Crystal & Space group & Case & Method & Wavenumber of the lowest-lying optical phonon at the Brillouin zone centre (negative if imaginary) [cm⁻¹] \\
\hline
Cs3Au3P2 & R-3m & +0.75% uniaxial strain along [11-20] & HSE06 & 27.58 \\
cooperite (platinous sulfide) & - & -1.6% biaxial strain in the (110) plane & PBEsol & 105.1 \\